DFT results

Cs2PtTe8Se8 in P-4b2 by r2SCAN+rVV10 => bulk modulus B 22 GPa